{"compound": "LaPdPb2", "space_group": "Cmcm", "system": "on the lattice of LaPdSn2", "method": "DFT (PBEsol)", "N(E) within ~0.2 eV of E_F [states/eV per atom]": 0.462}
{"compound": "NbTa", "space_group": "Cmmm", "method": "mBEEF", "N(E) within ~0.2 eV of E_F [states/eV per atom]": 1.385, "average Fermi velocity [10⁵ m/s]": 5.518}
{"compound": "Au1 Ir1 Ni6", "space_group": "P4/mmm", "method": "DFT (PBEsol)", "N(E) within ~0.2 eV of E_F [states/eV per atom]": 1.687, "degree of spin polarisation around E_F [%]": -23.72, "largest local spin magnetic moment μ_spin [μ_B]": 0.496, "magneto-crystalline anisotropy energy per atom (positive values indicate an easy axis) [meV atom⁻¹]": 0.426, "magnetocrystalline anisotropy energy density (positive for an easy axis) [MJ/m³]": 5.838, "atomic orbital magnetic moment (most magnetic element) [μ_B]": 0.017}
{"compound": "C5 Hf1 Ti3 W1", "space_group": "R3m", "method": "r2SCAN meta-GGA", "N(E) within ~0.2 eV of E_F [states/eV per atom]": 0.217}
{"compound": "Ir3Pb4", "space_group": "R-3m", "system": "on the lattice of Ir3Sn4", "method": "r2SCAN meta-GGA", "N(E) within ~0.2 eV of E_F [states/eV per atom]": 0.399}
{"compound": "Co2 Ru3", "space_group": "I4/mmm", "system": "+1.2% uniaxial strain parallel to [001]", "method": "HSEsol", "N(E) within ~0.2 eV of E_F [states/eV per atom]": 0.629, "degree of spin polarisation around E_F [%]": -12.08, "largest local spin magnetic moment μ_spin [μ_B]": 2.149}
{"compound": "Mo3 Rh1", "space_group": "Pm-3n", "system": "+0.75% (110) biaxial strain", "method": "DFT (PBEsol)", "N(E) within ~0.2 eV of E_F [states/eV per atom]": 1.281, "E_strained − E_unstrained [meV atom⁻¹]": 2.086, "mean in-plane normal stress in the tension-positive convention [GPa]": 3.076}
{"compound": "As3 Mo1 Nb1", "space_group": "C2/m", "method": "GAM", "N(E) within ~0.2 eV of E_F [states/eV per atom]": 0.470}